DFT results

With BEEF-vdW, we obtain for CdPb5S6(010) (C2/m) (film 18.5 angstroms in thickness) an electron affinity of 3.92 eV.

With PBEsol, we obtain for a (100) film of VZnGa2 (about 9 Å thick, with Ti for the outermost V) a net moment of 0.07 μB per atom.

Calculations on substitutional niobium on the aluminum site (Nb_{Al}) in Al12Mo (Im-3) (substituted fraction x = 1/48) with r²SCAN+SOC yield a substitution energy of 0.45 eV.

With PBEsol, we obtain for the (110) surface of NiAlP (F-43m) (3.8 Å film) a density of states within about 0.2 eV of the Fermi level of 0.300 states/eV per atom.

Calculations on the (10-10) surface of SrAu2AgZn2 (P-3m1) (3.9 Å film) with r2SCAN (remark: doubtful) yield a work function of 4.39 eV.

Calculations on AlNi4ZnZr2(10-10) (P-3m1) (film 10.5 angstroms in thickness) with SevenNet-0 (machine-learned potential) yield a surface energy of 2.08 J/m².

With r2SCAN, we obtain for GaLa2NiSi2(010) (Imm2) (film 6.3 angstroms in thickness) a density of states within about 0.2 eV of the Fermi level of 0.870 states/eV per atom.

With r2SCAN, we obtain for Pb2Se3Sn2Te (Pmm2) a lattice constant a of 4.365 Å, a lattice constant b of 6.196 Å, a lattice constant c of 8.868 Å, a density of 7.037 g/cm³, a mean distance to the nearest neighbour of 2.986 Å and a mean distance from Se to its 6 nearest neighbours of 3.095 Å.

Calculations on the neutral molybdenum vacancy (V_{Mo}) in MoTa3 (P-1) (32-atom supercell) with HSE06 yield a density of states within about 0.4 eV of the Fermi level of 0.872 states/eV per atom.

With HISS+SOC, we obtain for O4PtSn(110) (I41md) (film 6.9 angstroms in thickness) a computed band gap of 2.58 eV.

With PET-MAD-S 1.6+D3(BJ) (machine-learned potential), we obtain for substitutional gallium on the aluminum site (Ga_{Al}) in Al2MgSe4 (P-42m) (substituted fraction x = 1/8) a substitution energy of 0.78 eV.

Calculations on AuBaPd2(10-10) (R-3m) (film 5.3 angstroms in thickness) with MS-B86bl (remark: doubtful: it includes the strain energy of another functional's geometry) yield a surface energy of 0.93 J/m².

With HSE06, we obtain for Hf2MoN6Zr3 (P31m) a density of states within about 0.4 eV of the Fermi level of 0.270 states/eV per atom.

With SOGGA, we obtain for a neutral P-on-Ga antisite in GaAl3P2As2 (Amm2) (32-atom cell) a computed widest gap near the Fermi level of 0.351 eV and a computed gap between filled and empty levels of 0.000 eV.

Calculations on HfSe6Ti2 (P-31m) with rVV10 yield a volume of 23.6 Å³ per atom.

With HSE06, we obtain for substitutional rhodium on the cobalt site (Rh_{Co}) in CaCo2PSi (I4mm) (substituted fraction x = 1/10) a density of states within about 0.4 eV of the Fermi level of 0.234 states/eV per atom.